Compound, System, Functional, Remark, Result
vacuum-separated ZrO2 (010) slab containing 5 cation layers and constructed from the monoclinic structure (space group P21/c), bare, HSE06 on r2SCAN+rVV10 geometries, not checked against measurements; it may have no barrier to the lower form; only metastable; the k-mesh can miss a band edge, surface ionization potential on the side where the vacuum level lies higher 8.52 eV; IE (lower-E_vac face) 8.39 eV; electron affinity (EA) at the higher-vacuum-level face 3.82 eV; depth of the conduction band minimum below the lower of the two surface vacuum levels 3.69 eV; calculated band gap (counting any surface states) 4.70 eV
the reaction CH3C(CH2)CHC(CH2)(CH3)O* → dmpd* + O* on Ru(10-15), "dmpd: 2,4-dimethylpentadienyl", r2SCAN+rVV10//rev-vdW-DF2, the same calculation in rev-vdW-DF2 missed its lab check, activation energy (Ea) relative to the adsorbed reactant state 0.70 eV
"CoSi2(111) (bare, Si-Co-Si termination)", "surface Si atom (bonded to 4 Co and Si, and to Ti of the adsorbate; 1.5 Å below the adsorbate-free surface's top heavy atom) beside reacted TiCl4 (split into Cl3Ti (on Co and Si) and Cl (on Co and Si)), coverage 0.91 per nm²", PBEsol ΔSCF on r2SCAN+rVV10 geometries, "its lab check passed, but had no case like this; other products may be lower", "Si 2p3/2 BE (vs. EF, one-point calibration to experiment) 99.70 eV; XPS chemical shift of Si 2p3/2 from the substrate component 0.12 eV"
amorphous In-Zn oxide (In:Zn = 2:1), "O atom (neighbours In at 2.09 Å (which has 5 O), In at 2.16 Å (4 O), In at 2.19 Å (5 O), In at 2.24 Å (6 O); 3.03 Å from the defect) at an O vacancy (charge +1; the missing O was bonded to 1 In and 2 Zn; nearest metals Zn at 1.8 Å, In at 2.1 Å, Zn at 2.5 Å, In at 3.5 Å and In at 3.5 Å)", HSE06 on r2SCAN geometries, not checked against measurements; a learned potential made the glass; this form is never the stable one in HSE06, ¹⁷O a_iso -43.7 MHz; principal ¹⁷O hyperfine coupling constant of smallest magnitude -27.1 MHz; intermediate-magnitude principal component of the oxygen-17 hyperfine interaction -27.3 MHz; ¹⁷O HFC tensor principal value of greatest magnitude -76.6 MHz
N occupying the oxygen site in amorphous 1:2:1 In-Ga-Zn oxide, "charge +1, as N bonded to an O, with O bonded to In at 2.17 Å, In at 2.18 Å, In at 2.59 Å, and N bonded to Ga at 1.94 Å, In at 2.12 Å, Zn at 2.28 Å", r²SCAN, a learned potential made the glass, d_O-N 1.572 Å; harmonic wavenumber of the highest localised defect vibration (host immobilised) 734 cm^-1; Bader partial charge on that oxygen -0.87 e; Bader partial charge on that nitrogen -0.93 e
In-Zn-O in the amorphous phase (In:Zn at. ratio 1:1), "O atom (bonded to 1 In and 3 Zn; 3.18 Å from the defect) at an O vacancy (charge +2; the missing O was bonded to 1 In and 3 Zn; nearest metals Zn at 1.9 Å, In at 2.1 Å, Zn at 2.2 Å, Zn at 3.1 Å and Zn at 3.2 Å)", r²SCAN, "not checked against measurements; a learned potential made the glass; without the cell's charged background, about 0.2 eV higher per unit of positive charge; with the core hole its sign may differ", "ΔEB(O 1s, initial state) with respect to the pristine-film O average -0.04 eV; initial-state oxygen 1s core-electron binding energy minus that of the same atom without the defect -0.05 eV"
Ir substituting for one Al atom at a depth of 4.2 Å in Al/Ni-terminated NiAl(110), -, RPBE on rescaled rev-vdW-DF2 geometries, the same calculation in rev-vdW-DF2 missed its lab check on pure metals, substitution energy of Ir for Al relative to bulk Ir and bulk Al 1.30 eV
CH3CCH2 adsorbed on the (110) facet of Al3Ti with Al as the terminating layer, -, RPBE//rev-vdW-DF2, the same calculation in rev-vdW-DF2 missed its lab check, ΔEf [CH4(g)/H2(g) reference] 3.66 eV
clean W(110), "(cyclopentadienyl)tris(dimethylamido)hafnium adsorbed on a full inhibitor layer of 2,2,6,6-tetramethyl-3,5-heptanedione (enol) (bound by Hthd → C11H19O2* + ½ H2; 1.3 per nm²), less one molecule per cell,, 1.48 nm² cell", r2SCAN+rVV10, -, shortest distance from the molecule's N to the surface's W 2.27 Å; shortest distance from the molecule's Hf to the surface's W 3.01 Å; height of the precursor Hf atom above the topmost heavy atom of the undisturbed layer -1.6 Å; Bader charge of the adsorbate -0.41 e
isolated neutral Na–Cl atom pair, "lowest electronic state found, relative to the separate atoms", scalar-relativistic LDA, not checked against measurements, pair interaction energy at an interatomic distance of 1.5 Å 4.365 eV; pair interaction energy at an interatomic distance of 1.6 Å 1.319 eV; pair interaction energy at an interatomic distance of 1.8 Å -2.291 eV; pair interaction energy at an interatomic distance of 2 Å -3.872 eV
reaction BN(C(CH3)(NCH(CH3)2))(CH(CH3)2)* → iPr-amd* + B* on Cu(111), "iPr-amd: N,N'-diisopropylacetamidinate", RPBE//rev-vdW-DF2, not checked against measurements, energy of reaction with all species adsorbed separately 2.27 eV
Al(CH3)Cl2* → Al(CH3)Cl* + Cl* on Mo(321), -, RPBE//rev-vdW-DF2, the saddle is mainly another motion than the bond's breaking; further bonds break past the saddle; the top lies below the separated reactants or products, activation energy (Ea) relative to the adsorbed reactant state -0.05 eV; saddle-point energy with respect to the gaseous reactant -1.87 eV